Simulation summary

HISS + transition-state theory with r²SCAN prefactors gives interstitial H in amorphous InGaZnO4 of low density (5.53 g/cm³) (168-atom sample no. 5) (remark: a learned potential made the glass; the activation energy is too high, to judge by measurements) a log10 of the defect's diffusivity in cm²/s (charge +1, at 100 °C) of -24.0, a log10 of the defect's diffusivity in cm²/s (charge +1, at 200 °C) of -19.1, a log10 of the defect's diffusivity in cm²/s (charge +1, at 300 °C) of -15.9 and a log10 of the defect's diffusivity in cm²/s (charge +1, at 400 °C) of -13.7.